SevenNet-l3i5 (machine-learned potential) run on Cu2GaInO4 [P-3m1] finished: shear modulus (Hill average) = 43.36 GPa, Young's modulus (Hill average) = 117.9 GPa, elastic constant C11 = 176.1 GPa, elastic constant C12 = 89.27 GPa, elastic constant C13 = 106.0 GPa, elastic constant C33 = 396.4 GPa
GGA-PBEsol run on Ca2CrF10V [P-1, No. 2], at 6 GPa finished: largest spin moment on one atom = 2.752 μB
GGA-PBEsol run on PaAsSe [P4/nmm] finished: volume = 21.4 Å³ per atom
SCAN run on Ba2CuPt [P2_1/m, No. 11] (remark: doubtful: it includes the strain energy of another functional's geometry) finished: energy relative to the R3m structure = 15.92 meV/atom
HSE run on AuPb [P2_1/m, No. 11] finished: theoretical band gap = 0.00 eV
MS2 run on FeLa2ScSe6 [Fm-3m, No. 225], at 1 GPa finished: magnetic moment = 0.08 μB per atom
r²SCAN run on AuNi9Sn2 [P-3m1, No. 164] (remark: doubtful: it includes the strain energy of another functional's geometry) finished: formation energy = 0.00 eV per atom
MACE-MPA-0 (machine-learned potential) run on HgZn2S2Se [P3m1] finished: formation energy = -0.53 eV per atom
GGA-PBEsol run on Fe6InSn [P4/mmm, No. 123] finished: formation energy = 0.11 eV per atom
GGA-PBEsol run on Be2CdS2Se [R3m, No. 160] (remark: doubtful) finished: static dielectric constant = 9.4
r²SCAN run on AuCd2Co2RhTa2 [P-4m2, No. 115] finished: magnetic moment = 0.21 μB per atom
OFR2 run on PdPt7 [Fm-3m, No. 225], at 3 GPa finished: density of states within about 0.2 eV of the Fermi level = 1.819 states/eV per atom
BLYP run on SeSn3Te2 [P-3m1, No. 164] finished: formation energy = -0.35 eV per atom
EAM (force field) run on Au3Cu7 [C2/m, No. 12], +2.4% uniaxial strain along [100] finished: volume = 13.3 Å³ per atom
GFN1-xTB (tight binding) run on Ti4N5 [I4/m] finished: volume = 9.4 Å³ per atom
r²SCAN-L run on GeNi3PdSi3 [R3, No. 146] finished: density of states within about 0.2 eV of the Fermi level = 0.386 states/eV per atom